| Compound | System | Method | Remark | Result |
|---|---|---|---|---|
| gaseous Ti(SiCl3)Cl3 | name: trichloro(trichlorosilyl)titanium | r2SCAN-D4//ωB97X-D3(BJ) | not checked against measurements | IP_vert 9.45 eV; adiabatic ionisation energy to the rearranged cation 7.79 eV; EA_vert 2.30 eV; AEA 2.98 eV; vertical electron detachment energy of the anion 3.27 eV |
| Al,Sc-codoped t-ZrO2 (P42/nmc) with 3.12% Al and 3.12% Sc on the cation sublattice and 1.56% of O sites vacant for charge compensation | stress-free, one quasi-random Zr30AlScO63 cell | hybrid DFT (HSE06) | not checked against measurements | mean optical dielectric constant 4.66 |
| zinc blende AlN with Gd on 8.33% of the cation sites | stress-free, one quasi-random Al44Gd4N48 cell | DFT (LDA) | not checked against measurements | a 4.416 Å |
| gaseous AlI | 10 Pa in 100 Pa of N2 | unimolecular rate theory on CCSD(T)//PBE0-D3(BJ) | the same calculation in ωB97M-V missed its lab check on main-group rates | log10 of the upper limit to the total single-step unimolecular decomposition rate in s⁻¹ at 100 °C -41.8; log10 of the upper limit to the total single-step unimolecular decomposition rate in s⁻¹ at 200 °C -31.5; log10 of the upper limit to the total single-step unimolecular decomposition rate in s⁻¹ at 300 °C -24.9; log10 of the upper limit to the total single-step unimolecular decomposition rate in s⁻¹ at 400 °C -20.2 |
| bare Mo(110) | reaction triazole → C2H3N3* (with its ring open; triazole = 1,2,4-triazole), 1.12 nm² cell | r2SCAN+rVV10 | - | transition-state distance of the cleaved N-N bond 1.88 Å; lower bound on the imaginary frequency along the reaction coordinate at the transition state 487 1/cm; ΔZPE‡ relative to the separated reactants -0.16 eV |
| amorphous In-Ga-Zn oxide (In:Ga:Zn = 4:2:3) | 10 O atoms (those within 4 Å of the defect) at an O vacancy (charge 0; the missing O was bonded to 3 In; nearest metals In at 1.5 Å, In at 2.1 Å, In at 2.5 Å, Zn at 2.8 Å and Zn at 3.3 Å) | DFT (r2SCAN) | not checked against measurements; a learned potential made the glass | average O 1s XPS binding-energy shift (initial-state approximation, referenced to the same atoms without the defect) 0.04 eV |
| Si(100)-(2×1), with one H on each dimer atom | etch step (*Si)2(*SiH)SiF + HF(g) + H2O(g) → (*Si)(*SiH)SiF2 + *SiH + H2O(g) (HF breaking the Si-Si back bond, with H2O as the proton's relay), 1.18 nm² cell | r2SCAN+rVV10 | this method missed its lab check on barriers; a higher saddle may lie on the way; the saddle covers only a later part of the step; the saddle covers only part of the step | energy barrier of the back reaction from the adsorbed products 1.54 eV |
| hydroxylated α-Al2O3(0001), with 15.3 bridging OH per nm² | ordered monolayer of the silanetriol C12H28O3Si (O-H* + R-Si(OH)3 → O-Si(OH)2R* + H2O, R = dodecyl) | optB88-vdW on rev-vdW-DF2 geometries | this kind of calculation missed its lab check; the silanes aren't cross-linked | surface coverage giving the lowest energy per molecule, out of 3.41 and 5.11 3.41 molecules/nm² |